DFT results

| Crystal | Space group | System | Functional | Remark | Result |
|---|---|---|---|---|---|
| Ba2RuRhGe2 | P-4m2, tetragonal | - | r2SCAN | doubtful: it relaxed to a cell whose proportions differ from the given one's by over 8% | volume 29.3 Å³/atom |
| Sr2Lu2Cu2Se3S3 | Cm, monoclinic | +3% uniaxial deformation along [010], cell otherwise fixed | HSE06 | - | calculated band gap 2.17 eV |
| Sr2CaSe3 | P-3m1, trigonal | - | SOGGA | - | lowest optical phonon at the zone centre (negative if imaginary) 81.29 cm⁻¹; mean electronic relative permittivity 5.664; long-wavelength refractive index (mean over directions) 2.380; birefringence (extraordinary less ordinary index) 0.004 |
| TiHfCAs | P6_3mc, hexagonal | lattice fixed to that of TiNbCAs | LDA | - | calculated band gap 0.00 eV |
| β-Al2TiO5 | Cmcm | +2% uniaxial strain along [001], other dimensions held | r2SCAN | - | mean distance to the nearest neighbour 1.853 Å; shortest distance from Ti to its first shell of neighbours 1.838 Å; longest distance from Ti to its first shell of neighbours 2.181 Å |
| YNi2GeAs | I4mm, tetragonal | lattice fixed to that of YNi2GeP | PBEsol | - | calculated band gap 0.00 eV |
| YZrF6 | Fm-3m, cubic | +1.5% uniaxial deformation along [110], cell otherwise fixed | r2SCAN | - | calculated band gap 0.00 eV |
| ordered Rb2S0.5Se0.5 | R-3m, rhombohedral | - | PBEsol | - | shear modulus (Hill average) 7.44 GPa; Young's modulus (Hill average) 19.42 GPa; elastic constant C11 25.91 GPa; elastic constant C12 11.40 GPa; elastic constant C13 12.25 GPa |